compound & space group & system & functional & remark & result & experiment \\
\hline
NbW3 & Immm & - & DFT (r2SCAN) & - & density of states N(E) averaged over approximately E$_{F}$ ± 0.2 eV 0.373 states/eV per atom; isotropic shear modulus μ (Hill approximation) 124.8 GPa; E$_{Hill}$ 326.2 GPa; energy relative to the Fm-3m phase 9.19 meV atom⁻¹; Voigt-Reuss-Hill Poisson ratio ν$_{VRH}$ 0.307; longitudinal wave speed c$_{L}$ in a polycrystal 5.236 km/s & - \\
Ir$_{2}$YB$_{2}$C & I4/mmm, tetragonal & - & hybrid DFT (HSE06) & - & calculated bandgap 0.00 eV & - \\
BiSbAlS$_{4}$I & Cm, monoclinic & - & r2SCAN+D3(BJ) & - & crystal density 5.060 g/cm³; average nearest-neighbour interatomic distance 2.562 angstrom; lattice parameter a 12.02 angstrom; length of lattice vector b 3.771 angstrom; c-axis lattice parameter 9.885 angstrom; cell angle beta (conventional cell) 116.2 degrees & - \\
Mg7S2Se3Te2 & R3m & -1% biaxial strain in the (0001) plane & DFT-PBEsol & - & atomic volume 26.6 Å³ per atom & - \\
CdPb$_{2}$Se$_{3}$ & P-3m1, trigonal & - & PET-OMAD-S (machine-learned potential) & - & c$_{44}$ 29.11 GPa; Voigt-Reuss-Hill Poisson ratio ν$_{VRH}$ 0.331; longitudinal wave speed c$_{L}$ in a polycrystal 3.193 km/s; speed of sound (shear waves, polycrystal) 1.604 km/s; Debye temperature derived from elastic moduli 180.2 K & - \\
KCsSb$_{2}$SSe$_{3}$ & P1, triclinic & biaxially strained by -2.25% in the (001) plane & DFT (LDA) & - & strain energy per atom 2.757 meV atom⁻¹; average in-plane stress (tensile positive) -0.605 GPa & - \\
rock-salt magnesium oxide & - & - & PET-OMAD-S (machine-learned potential) & - & isotropic shear modulus μ (Hill approximation) 126.8 GPa; E$_{Hill}$ 302.3 GPa; c$_{11}$ 296.0 GPa; c$_{12}$ 97.25 GPa; c$_{44}$ 149.3 GPa; Voigt-Reuss-Hill Poisson ratio ν$_{VRH}$ 0.192 & shear modulus 130.2 GPa (periclase (rocksalt), 298 K, adiabatic), Young's modulus 303.4 GPa (ceramic), C11 297.1 GPa (single crystal, 298 K, adiabatic), C12 92 GPa (single crystal), C44 155 GPa, Poisson's ratio 0.18 (298 K) \\
MgTl2SiTe4 & #121 & - & DFT-PBEsol & without LO-TO splitting & highest phonon wavenumber at q = 0 (without LO–TO splitting) 334 cm⁻¹ & - \\